Simulation summary

Substitutional Sb on the Al site in Al1 N1 was studied in DFT-HSE06, where its nearest-neighbor Sb-N distance (charge state +2) equals 1.96 Å, its displacement of Sb from the lattice site in charge state +2 equals 0.01 Å, its nearest-neighbor Sb-N distance (charge state 0) equals 2.06 Å, its displacement of Sb from the lattice site in charge state 0 equals 0.05 Å, its nearest-neighbor Sb-N distance (charge state -1) equals 2.10 Å and its displacement of Sb from the lattice site in charge state -1 equals 0.25 Å.